Computed values

Within r²SCAN+rVV10, a two-dimensional (2D) nanosheet of HfZrS2Se2 (C2/m) (N = 2 layers) is found to have a VBM depth below vacuum of 6.22 eV.
Within v2-sregTM, the (11-20) surface of MgZn3SSe3 (P3m1) (9.9 Å film) is found to have a VBM depth below vacuum of 6.07 eV.